According to ωB97M-V/SMD//B3LYP-D4 with no outer waters, aqueous-phase [PbF3]− (singlet, trigonal-pyramidal structure) has a q_IAO(Pb) of 1.30 e and a mean IAO partial charge on the F ligands of -0.77 e.

At the ωB97M-V/SMD//B3LYP-D4 with no outer waters level, [Pb(H3SiO4)(H2O)3]⁺ in aqueous solution (distorted seesaw, singlet, ligand bound by 1 O, protonated at O ×3; ligand, in any protonation state: silicate) shows a q_IAO(Pb) of 1.35 e, a H3SiO4 ligand group charge from intrinsic atomic orbital analysis of -0.60 e, a mean net charge per inner-sphere water molecule in the intrinsic atomic orbital basis of 0.09 e and a net atomic charge of the most positive H from IAO population analysis of 0.426 e.

At the ωB97M-V/SMD//B3LYP-D4 with no outer waters level, aqueous [Pb(C2H3N3)(H2O)5]²⁺ (distorted pentagonal pyramidal, singlet, ligand bound by 1 ring N, protonated at ring N; ligand, in any protonation state: 1,2,4-triazole) shows a q_IAO(Pb) of 1.28 e, an intrinsic atomic orbital charge on the 1,2,4-triazole ligand of 0.22 e, a mean net charge per inner-sphere water molecule in the intrinsic atomic orbital basis of 0.10 e and a net atomic charge of the most positive H from IAO population analysis of 0.423 e.

According to ωB97M-V/SMD//B3LYP-D4 with no outer waters, the [Pb(OH)2(H2O)2] species in an aqueous medium (distorted seesaw, singlet) has a q_IAO(Pb) of 1.19 e, an average net charge per OH⁻ ligand from IAO population analysis of -0.68 e, a mean net charge per inner-sphere water molecule in the intrinsic atomic orbital basis of 0.08 e and a net atomic charge of the most positive H from IAO population analysis of 0.419 e.

According to ωB97M-V/SMD//B3LYP-D4 with no outer waters, the dication [Pb(C2H7NO)(H2O)4]²⁺ in water (distorted pentagonal pyramidal, singlet, ligand bound by 1 alcohol OH and 1 amine N, protonated at coordinated alcohol O; ligand, in any protonation state: ethanolamine) has a q_IAO(Pb) of 1.27 e, an intrinsic atomic orbital charge on the ethanolamine ligand of 0.35 e, a mean net charge per inner-sphere water molecule in the intrinsic atomic orbital basis of 0.09 e and a net atomic charge of the most positive H from IAO population analysis of 0.424 e.